Formula, Space group, Theory, Remark, Energy of mixing from WO3 and MoO3 in the P6/mmm structure [meV/atom]
MoW2O9, Cmmm, SevenNet-l3i5 (machine-learned potential), doubtful: the cell and its end members may not have kept one structure, 1.717